Calculated properties

At the r2SCAN+rVV10 level, a zero-bias junction of w-Zn$_{0.67}$Mg$_{0.33}$O(0001) with Al-terminated IrAl(001) on both sides (8 cation planes thick, ordered alloy with zigzag chains of the rarer cation, CsCl-type IrAl strained to fit the film, single domain, at the interface that the polarization points away from) (remark: not checked against measurements; the electrode is strained by up to 6.2%; an interface reacted) shows an areal density of contacts from the film's O to the electrode's Al of 11.0 per nm², a shortest length of contacts from the film's O to the electrode's Al of 1.77 Å, a mean length of contacts from the film's O to the electrode's Al of 1.79 Å, an areal density of contacts from the film's Zn to the electrode's Al of 1.2 per nm², a shortest length of contacts from the film's Zn to the electrode's Al of 2.53 Å and a mean length of contacts from the film's Zn to the electrode's Al of 2.53 Å.
According to r2SCAN+rVV10, a RuAl/Hf$_{0.5}$Zr$_{0.5}$O$_2$/RuAl capacitor (polar Pca2_1 (001) film, (110) electrodes, short-circuited) (8 cation planes thick, ordered alloy, CsCl-type RuAl strained to fit the film, abrupt single-domain model, polarization counted from cubic fluorite, with 1/2 O removed for each outermost cation at its top interface, polarized away from the top interface, at the interface that the polarization points toward) (remark: not checked against measurements; the film reconstructed here) has an areal density of contacts from the film's O to the electrode's Al of 5.0 per nm², a shortest length of contacts from the film's O to the electrode's Al of 1.82 Å, a mean length of contacts from the film's O to the electrode's Al of 1.92 Å, an areal density of contacts from the film's O to the electrode's Ru of 5.0 per nm², a shortest length of contacts from the film's O to the electrode's Ru of 2.18 Å and a mean length of contacts from the film's O to the electrode's Ru of 2.24 Å.